NbGe2 (space group I4/mmm), -1.5% biaxial strain in the (001) plane
functional: r2SCAN
out-of-plane strain normal to (001): 0.681 %

orthorhombic NbV$_{2}$Ge$_{6}$ (space group C222, no. 21)
functional: PBEsol
heat of formation: -0.33 eV/atom

rhombohedral WPtNi$_{2}$Al$_{4}$ (space group R3m, no. 160)
functional: PBEsol
volume per atom: 13.2 Å³/atom

triclinic KRbSe$_{2}$O$_{8}$F$_{2}$ (space group P1, no. 1), -1% biaxial strain in the (010) plane
functional: r2SCAN
cell length a: 5.465 angstrom
unit-cell parameter b: 5.926 angstrom
unit-cell parameter c: 7.541 angstrom
mass per unit volume: 3.290 g/cm³
⟨d$_{NN}$⟩: 1.740 angstrom
smallest first-neighbour distance of rubidium: 2.813 angstrom

tetragonal Mg$_{4}$ZrTaFe$_{2}$Rh$_{8}$ (space group I4/mmm, no. 139)
functional: PBEsol
calculated band gap E$_{g}$: 0.00 eV

cubic CoV (space group Pm$\bar{3}$m, no. 221)
functional: MEAM (force field)
volume per atom: 11.3 Å³/atom

Cs2CoSeSF (space group Cm), +1% uniaxial strain along [11-20]
functional: HSE06
calculated direct gap E$_{g}$,dir: 1.998 eV
E$_{strain}$: 0.548 meV/atom
longitudinal stress in uniaxial tension (+) or compression (−): 0.755 GPa

YIrSi3 (space group I4mm)
functional: PET-OMat-S (machine-learned potential)
volume per atom: 17.3 Å³/atom

orthorhombic C$_{3}$H$_{3}$IO$_{2}$ (space group Cmce, no. 64), at 1.5 GPa
functional: r2SCAN+D3(BJ)
orientationally averaged effective hole mass (harmonic average): 2.429 m0

orthorhombic MoPtGa (space group Cmmm, no. 65), +1% uniaxial strain along [100]
functional: PET-OMat-S (machine-learned potential)
E$_{strain}$: 0.273 meV/atom
longitudinal stress in uniaxial tension (+) or compression (−): 0.471 GPa

monoclinic Au$_{2}$Ni$_{2}$TeO$_{6}$ (space group C2/m, no. 12), on the lattice of Ag2Ni2TeO6
functional: r2SCAN
magnetic moment per atom: 0.35 μ_B/atom

monoclinic Ta$_{2}$PdNiSi$_{4}$ (space group Pm, no. 6)
functional: PET-OMat-S (machine-learned potential)
compression modulus: 165 GPa

Pd2Te3 (space group R-3)
functional: PBEsol
volume per atom: 23.4 Å³/atom

NiAs-type VS (space group P6$_{3}$/mmc, no. 194)
functional: r2SCAN
electronic density of states near the Fermi level (within about 0.2 eV): 0.764 states/eV per atom
mean magnitude of the group velocity on the Fermi surface: 3.554 10⁵ m/s

monoclinic MgCu$_{2}$SiSSe$_{3}$ (space group Cm, no. 8), Cm order with 50% unlike pairs
functional: r2SCAN+D4
volume per atom: 20.8 Å³/atom

tetragonal TaNbSe (space group P4mm, no. 99), P4mm order with 27% unlike pairs
functional: mTASK
electronic density of states near the Fermi level (within about 0.4 eV): 0.481 states/eV per atom

RuFe2AlC (space group P4/mmm)
functional: PBEsol
heat of formation: -0.19 eV/atom

tetragonal RbMg$_{4}$Sb$_{3}$ (space group P4/mmm, no. 123), -1% uniaxial strain along [001]
functional: PBEsol
volume per atom: 30.2 Å³/atom

tetragonal Fe$_{7}$Pd (space group I4/mmm, no. 139)
functional: N12
heat of formation: 0.07 eV/atom

Ru3PtNiAl5 (space group P4mm)
functional: PBEsol
C$_{33}$: 351.2 GPa
C$_{44}$: 111.3 GPa
polycrystalline Poisson's ratio ν (Hill average): 0.286
polycrystalline P-wave velocity: 6.242 km/s
polycrystalline shear wave velocity: 3.415 km/s
elastic-constant Debye temperature T$_{D}$: 481.0 K

rhombohedral Sc$_{4}$AgGa$_{2}$In (space group R$\bar{3}$m, no. 166)
functional: PET-OMat-S (machine-learned potential)
remark: without LO-TO splitting
ω$_{max}$(Γ): 205 cm-1

ScPt2Cd (space group P4/mmm), at 10 GPa
functional: r2SCAN
electronic density of states near the Fermi level (within about 0.2 eV): 0.248 states/eV per atom
mean magnitude of the group velocity on the Fermi surface: 8.453 10⁵ m/s

Cu2SnP2 (space group I-42d)
functional: r2SCAN
heat of formation: 0.02 eV/atom

rhombohedral W$_{5}$Al$_{2}$C$_{3}$ (space group R$\bar{3}$m, no. 166), -1.5% biaxial strain in the (11-20) plane
functional: PET-MAD-S 1.6 (machine-learned potential)
E$_{strain}$: 8.011 meV/atom
average in-plane stress (tensile positive): -6.898 GPa

monoclinic Sn$_{5}$Si$_{4}$C$_{3}$ (space group Pm, no. 6)
functional: HSE06
remark: doubtful: it includes the strain energy of another functional's geometry
heat of formation: 0.55 eV/atom

rhombohedral Sc$_{4}$Ag$_{4}$Te$_{7}$Se (space group R3m, no. 160)
functional: PET-OMAD-S (machine-learned potential)
remark: without LO-TO splitting
ω$_{max}$(Γ): 239 cm-1

orthorhombic WSi$_{2}$C$_{3}$ (space group Cmc2$_{1}$, no. 36)
functional: PBEsol
heat of formation: 0.19 eV/atom

cubic TaNbNiAl (space group F$\bar{4}$3m, no. 216)
functional: RPA@r2SCAN
heat of formation: 0.05 eV/atom

monoclinic HI$_{3}$ (space group P2$_{1}$/m, no. 11)
functional: rev-vdW-DF2
remark: doubtful
orientationally averaged effective hole mass (harmonic average): 1.132 m0

rhombohedral Sc$_{4}$CdCu$_{2}$Zn (space group R$\bar{3}$m, no. 166), -1.5% biaxial strain in the (0001) plane
functional: r2SCAN
electronic density of states near the Fermi level (within about 0.2 eV): 0.708 states/eV per atom
E$_{strain}$: 4.822 meV/atom
average in-plane stress (tensile positive): -2.863 GPa

Pb2SnZr3O9 (space group P4/mmm)
functional: LAK
calculated direct gap E$_{g}$,dir: 2.715 eV

tetragonal MgAg$_{2}$HfSe$_{4}$ (space group I$\bar{4}$, no. 82)
functional: HSE06
elastic-constant Debye temperature T$_{D}$: 159.8 K